Calculations on Ta2Mo3Ni (R-3m) (lattice fixed to that of Ta2V3Ni) with GGA-PBEsol yield a ρ × λ parallel to the c axis of 9.490 10⁻¹⁶ Ω m².
With r2SCAN meta-GGA, we obtain for Hf2NbCN2 (I4/mmm) a ρ × λ parallel to the c axis of 31.43 10⁻¹⁶ Ω m².
With GGA-PBEsol, we obtain for ScSbTe (P4/nmm) a ρ × λ parallel to the c axis of 53.22 10⁻¹⁶ Ω m².
With r2SCAN meta-GGA, we obtain for YZnGa3 (I4mm) a ρ × λ parallel to the c axis of 50.57 10⁻¹⁶ Ω m².
Calculations on YGa2Ge2 (I4/mmm) with GGA-PBEsol yield a ρ × λ parallel to the c axis of 36.89 10⁻¹⁶ Ω m².
Calculations on Cu2AuIn2 (P3m1) with r2SCAN meta-GGA yield a ρ × λ parallel to the c axis of 15.80 10⁻¹⁶ Ω m².
Calculations on AlB2-type NbB2 (P6/mmm) with GGA-PBEsol yield a ρ × λ parallel to the c axis of 5.858 10⁻¹⁶ Ω m².
Calculations on NiIr5 (P-6m2) with r2SCAN+rVV10 yield a ρ × λ parallel to the c axis of 6.534 10⁻¹⁶ Ω m².
Calculations on ScTiB4 (P6/mmm) (superlattice, 1/1 stacking) with r2SCAN meta-GGA yield a ρ × λ parallel to the c axis of 12.33 10⁻¹⁶ Ω m².
With r2SCAN meta-GGA, we obtain for Rh3CuAl2 (P4/mmm) a ρ × λ parallel to the c axis of 16.60 10⁻¹⁶ Ω m².
Calculations on YLaRu2Sn2 (P4mm) (on the lattice of CaLaRu2Sn2) with r2SCAN meta-GGA yield a ρ × λ parallel to the c axis of 34.03 10⁻¹⁶ Ω m².
Calculations on TaHfSi2P2 (P4mm) (lattice fixed to that of TaNbSi2P2) with GGA-PBEsol yield a ρ × λ parallel to the c axis of 49.69 10⁻¹⁶ Ω m².